Cu2Fe (Fmmm), +1.5% biaxial strain in the (001) plane, other dimensions held / r²SCAN (remark: not the ground state) / net magnetization 0.00 μB/atom
CeY2In3 (P4/mmm) / PBEsol+U / net magnetization 0.14 μB/atom